Computed values

| formula | system | theory | remark | ¹⁷O quadrupolar coupling constant C_Q [MHz] |
|---|---|---|---|---|
| amorphous InGaZnO4 quenched at 270 K/ps | O atom (bonded to 2 In and 1 Zn at 2.05 to 2.14 Å), defect-free, quenched sample 4 | r2SCAN with semicore states | such values missed their lab check; a learned potential made the glass | 4.67 |